Pd₃Cu₃In₂ intermetallic (space group Pmmm) was studied in HISS, where its DOS within ~0.4 eV of EF equals 0.248 states/eV per atom.
A (100) slab of beryllium cadmium telluride (BeCd₄Te₅) (space group Imm2) (4.4 Å film) was studied in GGA-PBEsol, where its CBM depth below vacuum equals 3.3 eV.
O substituting for N (site 2 of 2) in TaCrN (space group P31m) (1 in 9) was studied in rev-vdW-DF2 (remark: doubtful: it includes the strain energy of another functional's geometry), where its substitution energy E_sub equals -0.4 eV.
The (110) surface of TiNb2V (space group F-43m) (4.5 Å film) was studied in PBEsol+SOC, where its DOS within ~0.2 eV of EF equals 1.645 states/eV per atom, its maximum spin magnetic moment on a single atom equals 1.108 μB and its maximum magnitude of the site-projected orbital moment equals 0.023 μB.
A (010) slab of indium aluminum telluride (InAlTe₃) (space group Cc) (12.9 Å film) was studied in HSE, where its average nearest-neighbour interatomic distance equals 2.609 Å, its film thickness measured between the outermost atomic centers equals 11.57 Å and its minimum interatomic distance equals 2.511 Å.
ordered CsSnCl₂.₅I₀.₅ (space group Amm2) was studied in HSE, where its calculated largest gap near EF equals 2.045 eV and its calculated E_gap (HOMO-LUMO) equals 2.045 eV.
CaY₃ intermetallic (space group P6̄m2) was studied in GGA-PBEsol, where its DOS within ~0.2 eV of EF equals 1.855 states/eV per atom and its average electron speed at the Fermi level equals 1.553 10⁵ m/s.
Within GGA-PBEsol, Fe₆Pt₅Ni intermetallic (space group Immm) is found to have a magnetic moment per atom of 1.6 μB per atom.
Within MS1, a (001) slab of scandium indium nitride (Sc₂InN) (space group Cmcm) (9.0 Å film) is found to have a calculated Eg of 0.0 eV.
Within GGA-PBEsol, a (010) slab of rubidium lutetium fluoride (Rb₃LuF₆) (space group C2/m) (9.9 Å film) is found to have a surface formation energy of 0.3 J/m2.
the NaPoSe₂(101) surface (space group I4₁/amd) (10.7 Å film) was studied in r²SCAN, where its WF equals 4.0 eV.
Within r²SCAN+SOC, As substituting for Si (site 1 of 2) in Mo4Co4GeSi3 (space group C2) (1 in 9) is found to have a DOS within ~0.4 eV of EF of 0.647 states/eV per atom.
Within rev-vdW-DF2, a substitutional Ni impurity at the Pt site (NiPt) (next to 10 Pt and 2 Sc) in ScPt₇ intermetallic (space group Fm3̄m) (1 in 28) is found to have a DOS within ~0.4 eV of EF of 0.984 states/eV per atom.
A (100) slab of Ti₅Au₂Al intermetallic (space group I4/mmm) (4.0 Å film) was studied in GGA-PBEsol, where its surface formation energy equals 1.9 J/m2.
Within GGA-PBEsol, ordered Ba₁.₅Ca₀.₅Pt₃Cu (space group R3m) is found to have an average volume per atom of 20 Å³/atom.
Within MACE-MPA-0+D3(BJ) (machine-learned potential), a neutral S self-interstitial (Sᵢ) in thallium gold sulfide (Tl₂Au₄S₃) (space group Pmmn) (36-atom cell, from the pure elements) is found to have an E_form of 0.7 eV.
A (010) slab of rubidium gold oxide (Rb₄Au₂O) (space group C2/m) (10.8 Å film) was studied in HSE, where its IP equals 3.3 eV.
Within GGA-PBEsol, neutral Cu in an interstitial position (Cuᵢ) in Cs₂TaOCl₅ (space group I4mm) (36-atom cell, from the pure elements) is found to have an E_form of 1.8 eV.
actinium scandium oxide (AcScO₃) (space group R3̄c) was studied in r²SCAN, where its calculated largest gap near EF equals 4.599 eV and its calculated E_gap (HOMO-LUMO) equals 4.599 eV.
barium iridium boride (BaIr₂B₂) (space group I4/mmm) was studied in rSCAN (remark: doubtful: it includes the strain energy of another functional's geometry), where its heat of formation equals -0.6 eV per atom.
Within HSE, a (101) slab of SrCa₂Zn₃ intermetallic (space group P4/mmm) (10.5 Å film) is found to have a calculated Eg of 0.0 eV.
ordered Cd₀.₈₇₅Zn₀.₁₂₅S₀.₆₂₅Se₀.₃₇₅ (space group P3m1) was studied in r²SCAN, where its a equals 4.176 Å and its c equals 27.45 Å.
The (010) surface of CuPS (space group Pnma) (5.3 Å film) was studied in HSE03 (remark: doubtful: this k-mesh is coarse for a metal), where its IP equals 5.4 eV.
HfZrO4 (space group I41/a) was studied in HSE, where its average volume per atom equals 11 Å³/atom.
Within r²SCAN, Rh₂CuAl₃ intermetallic (space group P2/m) is found to have an average volume per atom of 13 Å³/atom.
Within MACE-MPA-0 (machine-learned potential), the (0001) surface of MnIr2Al4 (space group R-3m) (13.4 Å film) is found to have a surface formation energy of 1.6 J/m2.
Li₂AgAsSe₄ (space group I4̄2m) was studied in GGA-PBEsol, where its incompressibility equals 36 GPa.
Within r²SCAN, beryllium zinc tin arsenide (BeZnSn₂As₄) (space group I4̄2m) is found to have an a of 5.782 Å, a c of 11.37 Å, a density of 5.344 g/cm3, an average nearest-neighbour interatomic distance of 2.390 Å and a minimum interatomic distance of 2.282 Å.
Within TASK, the B19 TiPd(100) surface (6.8 Å film) is found to have a WF of 3.7 eV.
zirconium titanium germanide (Zr₄Ti₂Ge₃) (space group Amm2) was studied in AM05, where its DOS within ~0.4 eV of EF equals 0.787 states/eV per atom.
Within HSE, a (001) slab of Mn₂Pd₆Ag intermetallic (space group C2/m) (7.8 Å film) (remark: not the ground state) is found to have a WF of 4.7 eV.
A (101̄1) slab of Fe₄Ni intermetallic (space group R3̄m) (6.3 Å film) was studied in MACE-MPA-0 (machine-learned potential), where its surface formation energy equals 2.3 J/m2.